Relaxed structures from a DFT study of interstitial In in InP (F-43m)

They can include metastable forms and reference structures, such as a clean host or a free molecule. Learned potentials proposed many of the starting structures, and made any amorphous part.

A periodic cell (In109P108, charge +1), relaxed in HSE06:
217
Lattice="0 0 17.7201 0 17.7203 0 -17.7203 0 0" pbc="T T T"
P -16.16 1.557 1.397
P -1.557 16.16 1.397
P -10.331 1.479 1.474
P -4.469 1.502 1.452
P -7.391 4.439 1.472
P -13.257 4.464 1.476
P -1.502 4.469 1.451
P -16.242 7.39 1.474
P -10.327 7.393 1.477
P -4.439 7.391 1.472
P -13.282 10.329 1.472
P -7.393 10.327 1.477
P -1.479 10.331 1.474
P -16.219 13.25 1.451
P -10.329 13.281 1.472
P -4.464 13.258 1.476
P -13.249 16.219 1.45
P -7.39 16.242 1.474
In -0.003 0.004 2.949
In -11.789 2.974 2.945
In -14.747 5.932 2.945
In -2.974 11.789 2.945
In -5.932 14.747 2.945
In -14.62 0.001 2.953
In -8.86 0 2.953
In -3.099 -0.001 2.954
In -5.93 2.973 2.962
In 0.001 3.099 2.953
In -8.86 5.916 2.953
In -2.973 5.93 2.962
In -11.805 8.86 2.953
In -5.916 8.86 2.953
In 0 8.86 2.953
In -14.748 11.79 2.961
In -8.86 11.804 2.953
In -0.001 14.62 2.953
In -11.789 14.748 2.961
P -7.39 1.479 4.432
P -10.328 4.439 4.435
P -4.461 4.461 4.432
P -13.281 7.392 4.435
P -7.392 7.392 4.43
P -1.479 7.39 4.432
P -16.241 10.331 4.432
P -10.328 10.328 4.43
P -4.439 10.328 4.435
P -13.26 13.26 4.429
P -7.392 13.281 4.435
P -10.331 16.241 4.432
P -13.25 1.503 4.455
P -1.556 1.556 4.514
P -16.218 4.47 4.455
P -1.503 13.25 4.455
P -16.165 16.165 4.508
P -4.47 16.217 4.456
In -5.932 0.008 5.927
In -14.757 2.963 5.916
In -8.859 2.96 5.914
In -11.809 5.912 5.91
In -5.929 5.929 5.916
In -0.008 5.932 5.926
In -14.761 8.861 5.913
In -8.861 8.86 5.913
In -2.96 8.859 5.913
In -17.713 11.789 5.926
In -11.792 11.792 5.916
In -5.912 11.809 5.91
In -8.861 14.761 5.913
In -2.963 14.757 5.917
In -11.789 17.713 5.926
In -3.04 3.04 5.999
In -14.682 14.682 5.993
In 0 0 6.053
P -16.219 1.503 7.424
P -10.329 1.481 7.392
P -4.464 1.478 7.416
P -13.285 4.435 7.389
P -7.387 4.436 7.389
P -1.478 4.464 7.416
P -16.239 7.392 7.392
P -10.336 7.385 7.387
P -4.435 7.388 7.389
P -13.285 10.334 7.389
P -7.385 10.336 7.387
P -1.481 10.329 7.392
P -16.245 13.26 7.414
P -10.334 13.285 7.389
P -4.436 13.285 7.389
P -13.259 16.245 7.414
P -7.392 16.239 7.393
P -1.503 16.219 7.424
In -8.86 0 8.869
In -2.974 0.008 8.884
In -11.809 2.957 8.865
In -5.93 2.962 8.884
In -0.009 2.974 8.884
In -14.764 5.912 8.865
In -8.863 5.911 8.864
In -2.962 5.93 8.884
In -11.81 8.858 8.864
In -5.911 8.863 8.864
In 0 8.86 8.869
In -14.758 11.792 8.882
In -8.858 11.81 8.864
In -2.957 11.809 8.865
In -17.713 14.748 8.884
In -11.792 14.758 8.882
In -5.912 14.764 8.865
In -14.748 17.713 8.884
P -13.281 1.481 10.345
P -7.393 1.476 10.346
P -1.479 1.479 10.342
P -16.239 4.439 10.345
P -10.335 4.433 10.338
P -4.435 4.435 10.341
P -13.287 7.385 10.338
P -7.385 7.385 10.338
P -1.476 7.393 10.346
P -16.244 10.328 10.345
P -10.336 10.336 10.338
P -4.433 10.335 10.338
P -13.285 13.285 10.34
P -7.385 13.287 10.338
P -1.481 13.281 10.345
P -16.241 16.241 10.343
P -10.328 16.244 10.346
P -4.439 16.239 10.345
In -11.805 0 11.813
In -5.916 0 11.814
In 0 0 11.813
In -14.76 2.96 11.814
In -8.86 2.959 11.814
In -2.96 2.96 11.813
In -11.809 5.911 11.811
In -5.911 5.911 11.816
In 0 5.916 11.814
In -14.761 8.86 11.813
In -8.86 8.86 11.814
In -2.959 8.86 11.814
In -11.81 11.81 11.815
In -5.911 11.809 11.811
In 0 11.805 11.813
In -14.761 14.761 11.813
In -8.86 14.761 11.813
In -2.96 14.76 11.814
P -16.241 1.479 13.284
P -10.327 1.476 13.28
P -4.438 1.481 13.282
P -13.284 4.436 13.286
P -7.385 4.433 13.289
P -1.481 4.439 13.282
P -16.243 7.393 13.281
P -10.336 7.385 13.289
P -4.433 7.385 13.289
P -13.287 10.336 13.289
P -7.385 10.335 13.289
P -1.476 10.327 13.28
P -16.239 13.281 13.282
P -10.336 13.287 13.289
P -4.436 13.284 13.286
P -13.281 16.239 13.282
P -7.392 16.243 13.281
P -1.479 16.242 13.284
In -14.747 0.008 14.742
In -17.711 2.973 14.744
In -11.79 2.963 14.744
In -14.757 5.929 14.744
In -2.963 11.79 14.744
In -0.008 14.747 14.742
In -5.929 14.757 14.745
In -2.973 17.711 14.744
In -8.86 0 14.758
In -5.912 2.957 14.762
In -8.858 5.911 14.763
In -2.956 5.912 14.762
In -11.809 8.863 14.762
In -5.911 8.858 14.763
In 0 8.86 14.758
In -14.764 11.809 14.762
In -8.863 11.809 14.762
In -11.809 14.764 14.762
P -13.258 1.478 16.21
P -7.391 1.481 16.235
P -1.501 1.502 16.204
P -10.332 4.435 16.238
P -4.435 4.435 16.238
P -16.241 4.461 16.213
P -13.284 7.388 16.238
P -7.385 7.385 16.24
P -1.481 7.391 16.235
P -16.239 10.328 16.234
P -10.335 10.335 16.24
P -4.435 10.332 16.238
P -13.285 13.285 16.238
P -7.387 13.284 16.238
P -1.478 13.258 16.21
P -16.218 16.218 16.203
P -10.328 16.239 16.234
P -4.461 16.241 16.213
In 0.001 -0.001 17.575
In -14.675 3.041 17.634
In -3.04 14.675 17.634
In -11.789 0.009 17.699
In -8.86 2.96 17.714
In -2.963 2.963 17.71
In -17.711 5.93 17.7
In -11.79 5.93 17.711
In -5.912 5.912 17.717
In -14.761 8.859 17.714
In -8.86 8.86 17.715
In -2.96 8.86 17.714
In -11.809 11.809 17.717
In -5.93 11.79 17.711
In -0.009 11.789 17.699
In -14.757 14.757 17.711
In -8.859 14.76 17.714
In -5.93 17.711 17.7

A periodic cell (In109P108, charge +2, net moment 1 μB), relaxed in HSE06:
217
Lattice="0 0 17.7201 0 17.7203 0 -17.7203 0 0" pbc="T T T"
P -16.207 1.511 1.442
P -4.477 1.509 1.444
P -1.509 4.477 1.444
P -16.211 13.242 1.445
P -13.242 16.211 1.445
P -1.511 16.207 1.442
P -10.329 1.479 1.474
P -13.271 4.45 1.485
P -7.393 4.441 1.471
P -16.241 7.391 1.474
P -10.331 7.389 1.476
P -4.441 7.393 1.471
P -13.279 10.327 1.471
P -7.389 10.332 1.476
P -1.479 10.329 1.474
P -10.327 13.279 1.471
P -4.45 13.271 1.485
P -7.391 16.241 1.474
In -11.78 2.974 2.946
In -14.747 5.94 2.947
In -2.974 11.78 2.946
In -5.941 14.747 2.947
In -14.576 0 2.953
In -8.86 0 2.953
In -3.143 0 2.953
In 0 0 2.953
In -5.94 2.974 2.96
In 0 3.143 2.953
In -8.86 5.917 2.953
In -2.974 5.94 2.96
In -11.803 8.86 2.954
In -5.917 8.86 2.953
In 0 8.86 2.953
In -14.747 11.779 2.96
In -8.86 11.803 2.954
In 0 14.576 2.953
In -11.779 14.747 2.96
P -7.391 1.479 4.432
P -10.327 4.441 4.436
P -4.449 4.449 4.422
P -13.279 7.393 4.436
P -7.389 7.389 4.431
P -1.479 7.391 4.432
P -16.241 10.328 4.433
P -10.331 10.332 4.431
P -4.441 10.327 4.436
P -13.271 13.271 4.422
P -7.392 13.279 4.436
P -10.328 16.241 4.433
P -13.242 1.509 4.462
P -1.511 1.511 4.467
P -16.212 4.477 4.462
P -1.509 13.242 4.462
P -16.207 16.207 4.467
P -4.477 16.212 4.462
In -5.94 0.007 5.927
In -14.753 2.967 5.921
In -8.86 2.961 5.914
In -11.807 5.913 5.912
In -5.923 5.923 5.916
In -0.007 5.94 5.927
In -14.759 8.859 5.914
In -8.86 8.86 5.913
In -2.961 8.86 5.914
In -17.714 11.779 5.927
In -11.797 11.797 5.917
In -5.913 11.807 5.912
In -8.859 14.759 5.915
In -2.967 14.753 5.921
In -11.779 17.714 5.927
In -3.038 3.038 5.993
In -14.682 14.682 5.992
In 0 0 6.098
P -16.211 1.509 7.431
P -10.327 1.482 7.395
P -4.45 1.469 7.403
P -13.283 4.437 7.391
P -7.385 4.434 7.387
P -1.469 4.45 7.403
P -16.238 7.392 7.394
P -10.335 7.385 7.387
P -4.434 7.385 7.387
P -13.286 10.335 7.387
P -7.385 10.335 7.387
P -1.482 10.327 7.395
P -16.252 13.271 7.403
P -10.335 13.286 7.387
P -4.437 13.283 7.391
P -7.392 16.238 7.395
P -1.509 16.211 7.431
P -13.271 16.252 7.403
In -8.86 0 8.871
In -2.974 0.007 8.894
In -11.807 2.958 8.867
In -5.923 2.963 8.877
In -0.007 2.974 8.894
In -14.762 5.913 8.867
In -8.861 5.911 8.865
In -2.963 5.923 8.877
In -11.809 8.859 8.865
In -5.911 8.861 8.865
In 0 8.86 8.871
In -14.757 11.797 8.877
In -8.859 11.809 8.865
In -2.958 11.807 8.867
In -17.714 14.747 8.894
In -11.797 14.757 8.877
In -5.913 14.762 8.867
In -14.747 17.714 8.894
P -13.279 1.482 10.346
P -7.389 1.477 10.342
P -1.479 1.479 10.345
P -16.238 4.441 10.346
P -10.335 4.434 10.338
P -4.434 4.434 10.338
P -13.287 7.385 10.338
P -7.385 7.385 10.338
P -1.477 7.389 10.342
P -16.243 10.332 10.342
P -10.336 10.336 10.338
P -4.434 10.335 10.338
P -13.286 13.286 10.339
P -7.385 13.287 10.338
P -1.482 13.279 10.346
P -16.241 16.241 10.345
P -10.331 16.243 10.342
P -4.441 16.238 10.346
In -11.803 0 11.814
In -5.917 0 11.813
In 0 0 11.813
In -14.759 2.961 11.813
In -8.86 2.959 11.813
In -2.961 2.961 11.814
In -11.809 5.911 11.812
In -5.911 5.911 11.814
In 0 5.917 11.813
In -14.76 8.86 11.813
In -8.86 8.86 11.813
In -2.959 8.86 11.813
In -11.809 11.809 11.815
In -5.911 11.809 11.812
In 0 11.803 11.814
In -14.759 14.759 11.814
In -8.86 14.76 11.813
In -2.961 14.759 11.813
P -16.241 1.479 13.282
P -10.331 1.477 13.285
P -4.441 1.483 13.281
P -13.286 4.434 13.288
P -7.386 4.434 13.288
P -1.483 4.441 13.281
P -16.243 7.389 13.285
P -10.336 7.385 13.289
P -4.434 7.386 13.288
P -13.287 10.335 13.288
P -7.385 10.336 13.289
P -1.477 10.332 13.285
P -16.238 13.279 13.281
P -10.335 13.287 13.288
P -4.434 13.287 13.288
P -13.279 16.238 13.281
P -7.389 16.243 13.285
P -1.479 16.241 13.282
In -14.747 0.007 14.733
In -17.714 2.974 14.733
In -0.007 14.747 14.733
In -2.974 17.714 14.733
In -8.86 0 14.756
In -11.797 2.963 14.75
In -5.914 2.958 14.76
In -14.757 5.923 14.75
In -8.859 5.911 14.762
In -2.958 5.914 14.76
In -11.809 8.861 14.762
In -5.911 8.859 14.762
In 0 8.86 14.756
In -14.762 11.807 14.761
In -8.861 11.809 14.762
In -2.963 11.797 14.75
In -11.807 14.762 14.761
In -5.923 14.757 14.75
P -13.271 1.469 16.224
P -7.393 1.483 16.232
P -1.509 1.509 16.196
P -16.252 4.449 16.224
P -10.335 4.434 16.24
P -4.438 4.438 16.235
P -13.286 7.385 16.24
P -7.386 7.386 16.239
P -1.483 7.393 16.232
P -16.238 10.327 16.232
P -10.335 10.335 16.24
P -4.434 10.335 16.24
P -13.283 13.283 16.236
P -7.385 13.287 16.24
P -1.469 13.271 16.224
P -16.211 16.212 16.196
P -10.327 16.238 16.232
P -4.449 16.252 16.224
In 0 0 17.53
In -14.681 3.038 17.636
In -3.038 14.681 17.636
In -11.78 0.007 17.7
In -8.86 2.961 17.712
In -2.968 2.968 17.705
In -17.714 5.94 17.7
In -11.797 5.923 17.711
In -5.914 5.914 17.715
In -14.759 8.86 17.713
In -8.86 8.86 17.714
In -2.961 8.86 17.712
In -11.807 11.807 17.715
In -5.923 11.797 17.711
In -0.007 11.78 17.7
In -14.753 14.753 17.706
In -8.86 14.759 17.713
In -5.94 17.714 17.7

A periodic cell (In109P108, charge +3), relaxed in HSE06:
217
Lattice="0 0 17.7201 0 17.7203 0 -17.7203 0 0" pbc="T T T"
In -14.764 2.944 0.009
In -8.879 2.934 0.019
In -17.678 5.901 0.018
In -11.855 5.911 0.017
In -14.769 8.869 0.009
In -2.934 8.879 0.019
In -17.712 11.821 0.006
In -11.829 11.828 0.01
In -5.911 11.855 0.017
In -14.766 14.766 0.008
In -8.869 14.769 0.009
In -2.944 14.764 0.009
In -17.704 17.704 0.012
In -11.821 17.712 0.006
In -5.901 17.678 0.018
In -2.848 2.848 0.105
In -8.967 8.966 0.105
In -5.907 5.907 0.219
P -16.242 1.473 1.48
P -10.346 1.467 1.486
P -4.447 1.463 1.49
P -13.299 4.423 1.489
P -7.419 4.393 1.527
P -1.463 4.447 1.49
P -16.234 7.389 1.489
P -10.349 7.365 1.489
P -4.393 7.419 1.527
P -13.29 10.339 1.479
P -7.365 10.349 1.489
P -1.467 10.346 1.486
P -16.241 13.292 1.481
P -10.339 13.29 1.479
P -4.423 13.299 1.489
P -13.292 16.241 1.481
P -7.389 16.234 1.489
P -1.473 16.242 1.48
In -17.704 2.941 2.969
In -11.821 2.947 2.961
In -5.901 2.935 2.995
In -14.766 5.906 2.964
In -8.877 5.911 2.995
In -2.935 5.901 2.996
In -17.712 8.866 2.961
In -11.829 8.87 2.968
In -5.911 8.877 2.995
In -14.767 11.818 2.959
In -8.87 11.828 2.968
In -2.947 11.821 2.961
In -17.714 14.766 2.959
In -11.818 14.767 2.959
In -5.906 14.766 2.964
In -14.766 17.714 2.959
In -8.866 17.712 2.961
In -2.942 17.704 2.969
P -13.292 1.473 4.432
P -7.389 1.464 4.44
P -1.473 1.473 4.431
P -16.24 4.429 4.434
P -10.349 4.424 4.439
P -4.427 4.427 4.441
P -13.293 7.384 4.433
P -7.386 7.386 4.44
P -1.464 7.389 4.44
P -16.242 10.34 4.432
P -10.34 10.34 4.429
P -4.424 10.348 4.439
P -13.291 13.291 4.431
P -7.384 13.293 4.433
P -1.473 13.292 4.432
P -16.242 16.242 4.431
P -10.34 16.241 4.432
P -4.429 16.24 4.434
In -14.767 2.946 5.907
In -8.869 2.944 5.905
In -2.944 2.944 5.909
In -17.709 5.906 5.907
In -11.824 5.907 5.906
In -5.907 5.906 5.907
In -14.767 8.867 5.906
In -8.869 8.869 5.907
In -2.945 8.869 5.905
In -17.715 11.818 5.906
In -11.819 11.819 5.907
In -5.907 11.824 5.906
In -14.767 14.767 5.907
In -8.867 14.767 5.906
In -2.946 14.766 5.907
In -17.714 17.714 5.908
In -11.818 17.715 5.906
In -5.906 17.709 5.907
P -16.241 1.473 7.382
P -10.339 1.474 7.383
P -4.423 1.464 7.374
P -13.293 4.43 7.38
P -7.386 4.427 7.373
P -1.464 4.423 7.374
P -16.241 7.384 7.38
P -10.349 7.391 7.373
P -4.427 7.386 7.373
P -13.293 10.341 7.381
P -7.391 10.349 7.373
P -1.474 10.339 7.383
P -16.243 13.291 7.382
P -10.341 13.293 7.381
P -4.43 13.293 7.38
P -13.291 16.243 7.382
P -7.384 16.24 7.38
P -1.473 16.241 7.382
In -11.829 2.943 8.845
In -5.911 2.936 8.819
In -14.767 5.907 8.849
In -8.878 5.903 8.817
In -2.936 5.911 8.819
In -17.706 8.87 8.845
In -5.903 8.878 8.817
In -2.943 11.828 8.845
In -5.907 14.767 8.849
In -8.87 17.706 8.845
In -17.712 2.947 8.853
In -11.822 8.867 8.851
In -14.767 11.819 8.855
In -8.867 11.822 8.851
In -17.715 14.767 8.855
In -11.819 14.767 8.855
In -14.767 17.715 8.855
In -2.947 17.712 8.853
P -13.29 1.474 10.334
P -7.365 1.464 10.325
P -1.467 1.467 10.328
P -16.234 4.424 10.325
P -10.35 4.45 10.324
P -4.394 4.393 10.288
P -13.3 7.391 10.324
P -7.421 7.421 10.287
P -1.464 7.365 10.325
P -16.244 10.34 10.334
P -10.347 10.347 10.326
P -4.45 10.35 10.324
P -13.293 13.293 10.332
P -7.391 13.3 10.324
P -1.474 13.29 10.334
P -16.242 16.241 10.333
P -10.34 16.244 10.334
P -4.424 16.234 10.325
In -5.907 5.907 11.593
In -8.967 2.849 11.707
In -2.849 8.966 11.707
In -14.769 2.944 11.805
In -2.934 2.934 11.795
In -17.679 5.911 11.797
In -11.856 5.903 11.796
In -14.766 8.869 11.804
In -8.88 8.88 11.793
In -17.706 11.828 11.803
In -11.822 11.822 11.807
In -5.903 11.856 11.796
In -14.767 14.767 11.807
In -8.869 14.766 11.804
In -2.945 14.769 11.805
In -17.712 17.712 11.808
In -11.828 17.706 11.803
In -5.911 17.679 11.796
P -4.393 1.426 13.254
P -16.234 1.464 13.284
P -10.349 1.464 13.308
P -13.301 4.427 13.287
P -7.386 4.427 13.287
P -1.426 4.393 13.254
P -16.233 7.386 13.287
P -10.387 7.421 13.252
P -4.427 7.386 13.287
P -13.3 10.349 13.283
P -1.464 10.349 13.308
P -7.421 10.387 13.252
P -16.241 13.293 13.29
P -10.349 13.3 13.283
P -4.427 13.3 13.287
P -13.293 16.24 13.29
P -7.386 16.233 13.287
P -1.464 16.234 13.284
In -5.907 2.734 14.767
In -17.678 2.935 14.772
In -11.855 2.936 14.762
In -14.767 5.906 14.767
In -9.08 5.907 14.766
In -5.907 5.906 14.767
In -2.734 5.907 14.767
In -17.679 8.877 14.763
In -11.856 8.878 14.77
In -5.907 9.08 14.766
In -14.767 11.824 14.767
In -8.878 11.856 14.77
In -2.936 11.855 14.763
In -17.709 14.766 14.767
In -11.824 14.767 14.767
In -5.907 14.767 14.767
In -14.766 17.709 14.767
In -8.877 17.679 14.762
In -2.935 17.678 14.772
P -13.299 1.464 16.25
P -1.463 1.463 16.226
P -16.232 4.427 16.247
P -4.426 4.426 16.247
P -13.301 7.386 16.246
P -7.386 7.386 16.246
P -16.234 10.348 16.25
P -10.35 10.35 16.224
P -13.293 13.293 16.243
P -7.386 13.3 16.246
P -1.464 13.299 16.25
P -16.24 16.24 16.244
P -10.349 16.234 16.25
P -4.427 16.232 16.247
P -7.419 1.426 16.281
P -10.386 4.393 16.28
P -1.426 7.419 16.281
P -4.394 10.386 16.28

A periodic cell (In109P108, charge +2, net moment 1 μB), relaxed in HSE06:
217
Lattice="0 0 17.7201 0 17.7203 0 -17.7203 0 0" pbc="T T T"
In -14.766 2.945 0.008
In -8.874 2.939 0.014
In -17.686 5.9 0.02
In -11.847 5.913 0.02
In -14.767 8.867 0.007
In -2.939 8.874 0.014
In -17.714 11.819 0.005
In -11.83 11.829 0.01
In -5.913 11.847 0.02
In -14.767 14.766 0.006
In -8.867 14.767 0.007
In -2.945 14.766 0.008
In -17.704 17.703 0.01
In -11.82 17.713 0.005
In -5.9 17.686 0.02
In -2.869 2.868 0.085
In -8.944 8.944 0.086
In -5.907 5.907 0.192
P -16.242 1.473 1.481
P -10.344 1.469 1.484
P -4.438 1.457 1.496
P -13.299 4.424 1.488
P -7.415 4.397 1.525
P -1.457 4.438 1.496
P -16.234 7.389 1.488
P -10.356 7.375 1.496
P -4.398 7.415 1.525
P -13.292 10.34 1.48
P -1.469 10.344 1.484
P -7.375 10.356 1.496
P -16.242 13.292 1.48
P -10.34 13.292 1.48
P -4.424 13.299 1.488
P -13.292 16.242 1.48
P -7.389 16.234 1.488
P -1.473 16.241 1.48
In -17.704 2.943 2.97
In -11.82 2.948 2.96
In -5.9 2.933 2.988
In -14.766 5.906 2.964
In -8.88 5.913 2.987
In -2.933 5.9 2.988
In -17.714 8.865 2.96
In -11.83 8.869 2.97
In -5.914 8.88 2.987
In -14.768 11.818 2.958
In -8.869 11.83 2.97
In -2.948 11.819 2.96
In -17.715 14.765 2.958
In -11.818 14.768 2.958
In -5.906 14.766 2.964
In -14.766 17.715 2.958
In -8.865 17.713 2.96
In -2.943 17.703 2.97
P -13.292 1.473 4.432
P -7.389 1.465 4.439
P -1.473 1.472 4.432
P -16.238 4.429 4.435
P -10.348 4.424 4.44
P -4.427 4.427 4.439
P -13.296 7.384 4.435
P -7.386 7.386 4.438
P -1.465 7.389 4.44
P -16.242 10.34 4.432
P -10.341 10.34 4.431
P -4.424 10.347 4.44
P -13.291 13.291 4.431
P -7.384 13.295 4.435
P -1.473 13.291 4.432
P -16.242 16.242 4.431
P -10.34 16.242 4.432
P -4.429 16.238 4.435
In -14.767 2.946 5.907
In -8.867 2.945 5.906
In -2.945 2.945 5.908
In -17.71 5.906 5.907
In -11.824 5.906 5.907
In -5.907 5.907 5.907
In -14.767 8.865 5.907
In -8.868 8.867 5.907
In -2.946 8.867 5.906
In -17.716 11.818 5.906
In -11.818 11.818 5.907
In -5.907 11.824 5.907
In -14.767 14.766 5.907
In -8.866 14.767 5.907
In -2.947 14.766 5.907
In -17.715 17.715 5.908
In -11.818 17.715 5.906
In -5.906 17.709 5.907
P -16.242 1.473 7.382
P -10.34 1.473 7.382
P -4.424 1.465 7.374
P -13.295 4.429 7.378
P -7.386 4.427 7.375
P -1.465 4.424 7.374
P -16.238 7.384 7.378
P -10.348 7.389 7.374
P -4.428 7.386 7.375
P -13.292 10.34 7.381
P -7.389 10.348 7.374
P -1.473 10.34 7.382
P -16.242 13.291 7.382
P -10.341 13.292 7.381
P -4.429 13.295 7.378
P -13.291 16.242 7.382
P -7.384 16.238 7.378
P -1.473 16.242 7.382
In -11.83 2.943 8.844
In -5.913 2.933 8.826
In -14.767 5.906 8.849
In -8.88 5.9 8.827
In -2.933 5.913 8.826
In -17.704 8.869 8.843
In -5.9 8.88 8.827
In -2.944 11.829 8.844
In -5.907 14.766 8.849
In -8.869 17.703 8.843
In -17.714 2.948 8.854
In -11.82 8.865 8.853
In -14.766 11.818 8.855
In -8.865 11.82 8.853
In -17.716 14.768 8.856
In -11.818 14.766 8.855
In -14.768 17.715 8.856
In -2.948 17.713 8.854
P -13.292 1.473 10.333
P -7.375 1.457 10.317
P -1.469 1.469 10.33
P -16.234 4.424 10.326
P -10.355 4.438 10.318
P -4.398 4.398 10.29
P -13.299 7.389 10.326
P -7.416 7.416 10.29
P -1.457 7.375 10.317
P -16.242 10.34 10.333
P -10.345 10.344 10.329
P -4.438 10.355 10.318
P -13.292 13.292 10.333
P -7.389 13.299 10.325
P -1.473 13.292 10.333
P -16.242 16.242 10.333
P -10.341 16.242 10.333
P -4.424 16.234 10.326
In -5.907 5.907 11.624
In -8.944 2.867 11.729
In -2.868 8.944 11.729
In -14.767 2.945 11.806
In -2.939 2.939 11.799
In -17.686 5.913 11.793
In -11.847 5.9 11.793
In -14.767 8.868 11.806
In -8.875 8.875 11.798
In -17.704 11.83 11.804
In -11.82 11.82 11.808
In -5.9 11.847 11.793
In -14.767 14.767 11.808
In -8.868 14.766 11.806
In -2.946 14.767 11.806
In -17.714 17.713 11.809
In -11.83 17.703 11.804
In -5.913 17.686 11.793
P -4.397 1.428 13.258
P -16.234 1.465 13.284
P -10.356 1.457 13.298
P -13.298 4.427 13.287
P -7.418 4.393 13.255
P -1.429 4.398 13.258
P -16.235 7.386 13.287
P -10.384 7.415 13.258
P -4.393 7.418 13.255
P -13.299 10.348 13.284
P -7.416 10.383 13.258
P -1.457 10.356 13.298
P -16.238 13.295 13.289
P -10.348 13.299 13.284
P -4.428 13.298 13.287
P -13.296 16.238 13.289
P -7.386 16.235 13.287
P -1.465 16.234 13.284
In -5.906 2.761 14.767
In -17.686 2.933 14.773
In -11.847 2.933 14.76
In -14.767 5.907 14.767
In -9.049 5.907 14.767
In -5.906 5.905 14.767
In -2.761 5.907 14.767
In -17.686 8.88 14.76
In -11.847 8.88 14.773
In -5.907 9.049 14.766
In -14.767 11.824 14.767
In -8.88 11.847 14.773
In -2.934 11.847 14.76
In -17.71 14.766 14.767
In -11.824 14.767 14.767
In -5.907 14.767 14.766
In -14.767 17.709 14.767
In -8.88 17.686 14.76
In -2.933 17.686 14.773
P -13.299 1.465 16.249
P -1.457 1.457 16.235
P -16.235 4.427 16.246
P -13.298 7.386 16.246
P -16.234 10.348 16.249
P -10.355 10.355 16.235
P -13.295 13.295 16.244
P -7.386 13.298 16.246
P -1.466 13.299 16.249
P -16.238 16.238 16.244
P -10.348 16.234 16.249
P -4.427 16.235 16.246
P -7.416 1.428 16.276
P -10.384 4.398 16.275
P -4.393 4.393 16.28
P -7.418 7.418 16.28
P -1.428 7.416 16.276
P -4.398 10.383 16.275
